At the LAK on r2SCAN geometries level, an In atom (bonded to 5 O; 3.25 Å from the defect) at interstitial H (charge -1; as H on metal; nearest metals Zn at 1.6 Å, Zn at 1.7 Å, Zn at 2.9 Å, Zn at 3.1 Å and In at 3.3 Å) in amorphous InGaZnO4 of low density (5.53 g/cm³) (remark: such values missed their lab check, which had only other elements; a learned potential made the glass; usually not the lowest form at this charge) shows a ¹¹⁵In quadrupolar coupling constant C_Q of 139 MHz.